{"formula": "gas-phase reaction RhCp(CO)2 + NH3 → Rh(NH2)(CO)2 + CpH", "xc": "transition-state theory on CCSD(T)//PBE0-D3(BJ)", "remark": "not checked against measurements; the saddle lies below the separated products; the barrier from the reactants' complex may be much higher", "log10 of the pseudo-first-order rate constant in s⁻¹ at 100 Pa of co-reactant and 200 °C": -12.6, "log10 of the pseudo-first-order rate constant in s⁻¹ at 100 Pa of co-reactant and 300 °C": -10.0, "log10 of the pseudo-first-order rate constant in s⁻¹ at 100 Pa of co-reactant and 400 °C": -8.2}